## SC16 AlAs
HSE results
computed band gap: 0.99 eV
experiment: AlAs (phase not stated): band gap 2.23 eV (4 K, indirect)

## AlInMgO4 (R3m, #160)
r2SCAN0 results
computed band gap: 5.47 eV

## ordered Sn0.125Si0.875 (P-43m, #215)
DFT-LDA results
remark: doubtful: the gap is so narrow that the bands may be crossed or inverted
computed band gap: 0.10 eV

## CsCl-type CaTl (Pm-3m, #221), +1.12% shear strain between [001] and [110]
GGA-PBE results
computed band gap: 0.00 eV

## tetragonal H2LiN, +2.25% shear strain between [001] and [110]
PBE+D3(BJ) results
computed band gap: 3.39 eV

## AgCd4Ga2Ir (R3m, #160)
r²SCAN results
computed band gap: 0.00 eV

## NaY2FeO6 (R-3)
HSE results
computed band gap: 2.78 eV

## Rb2Sn2Cl3I3 (Pmmm), at 0.5 GPa
HSE results
computed band gap: 0.58 eV

## InGa2Al3N6 (P3m1)
HSE06@PBE results
computed band gap: 2.19 eV

## ordered Na0.5Li0.5CuSe (P4mm, #99)
GW (G0W0 from PBE) results
computed band gap: 0.86 eV

## S2SnTaTe2 (P-6m2, #187)
rev-vdW-DF2 results
computed band gap: 0.00 eV

## sinoite (N2OSi2), +3.6% biaxial strain in the (010) plane, other dimensions held
GW (G0W0 from PBE) results
computed band gap: 6.35 eV

## In4Ni5Sn (Cm, #8)
DFT-LDA results
computed band gap: 0.00 eV

## ordered W0.5Mo0.5S1.75Se0.25 (P3m1, #156), +2% biaxial strain in the (0001) plane
GGA-PBEsol results
computed band gap: 0.21 eV

## Al3La2O9Y (P4/mmm, #123), +1.5% biaxial strain in the (001) plane
GGA-PBEsol results
computed band gap: 2.89 eV

## ordered Sc0.6In0.2Al0.2N (C2/m, #12)
WC results
computed band gap: 1.07 eV

## Pb4Se5Sn (I-4m2, #119), on the lattice of ZnPb4Se5
GGA-PBEsol results
computed band gap: 0.00 eV

## ordered Hf0.5Zr0.5O2 (Pmmn, #59), +1.6% uniaxial strain along [001]
PBE0@PBE results
computed band gap: 7.00 eV

## AlC4SiZr6 (P-6m2, #187), on the lattice of Ti6AlSiC4
r²SCAN results
computed band gap: 0.00 eV

## wurtzite SZn (P6_3mc, #186)
DFT-LDA results
computed band gap: 2.03 eV
experiment: band gap 3.91 eV (2H, 2 K, gap at Gamma)

## AlN3ScY (P3m1, #156), +2.4% uniaxial strain along [1-100], other dimensions held
GW (G0W0 from LDA) results
computed band gap: 1.15 eV

## BiCoCuSn (P3m1, #156), on the lattice of AuCuCoSn
DFT-LDA results
computed band gap: 0.00 eV

## Mo2N5Zr3 (R-3m, #166), at 2 GPa
GGA-PBEsol results
computed band gap: 0.00 eV

## ordered Si0.5Ge0.5 (R-3m, #166), +0.5% biaxial strain in the (0001) plane
PBE0@PBE results
computed band gap: 1.52 eV
experiment: Si0.5Ge0.5 (alloy, amorphous): optical gap 1.43 eV (film, hydrogenated a-Si,Ge:H, about 50 at.% Ge, magnetron sputtered, Tauc plot)

## orthorhombic-II O2Zr
optB88-vdW results
computed band gap: 3.01 eV
experiment: O2Zr (phase not stated): band gap 5.8 eV

## B4FeMn4Ni (C2/m, #12), on the lattice of W4FeNiB4
WC results
computed band gap: 0.00 eV

## O6Si2Ti (C222, #21), -3% biaxial strain in the (001) plane, other dimensions held
r²SCAN results
computed band gap: 4.82 eV

## La2ScTl9 (P-3m1, #164)
GGA-PBE results
computed band gap: 0.00 eV

## ordered Cd0.75Zn0.25Te0.5Se0.5 (Cmm2, #35), +1% biaxial strain in the (010) plane, other dimensions held
GGA-PBEsol results
computed band gap: 0.30 eV

## Bi2Sn3 (P-3m1, #164), on the lattice of Pb3Bi2
HSE results
computed band gap: 0.00 eV

## CuI, sheet, -1.5% uniaxial strain in its plane, at right angles to a shortest lattice vector
GGA-PBEsol results
computed band gap: 2.03 eV

## Ag2CO3 (P6_3/mmc, #194)
HSE06@PBE results
computed band gap: 2.32 eV
experiment: Ag2CO3 (monoclinic, P21/m): band gap 2.5 eV